Calculated properties

| formula | space group | functional | volume per atom [A^3/atom] |
|---|---|---|---|
| AlB2N2P | P3m1 | DFT (PBEsol) | 9.4 |
| LaYFe2CGe2 | Cm | DFT (PBEsol) | 16.7 |